DFT results

GGA-PBEsol predicts that SbAlP2 (space group R3m) (remark: without LO-TO splitting) has a highest Γ-point phonon frequency of 479 1/cm.

GGA-PBE predicts that tetragonal CsReO4 (space group I41/amd) (remark: without LO-TO splitting) has a highest Γ-point phonon frequency of 959 1/cm.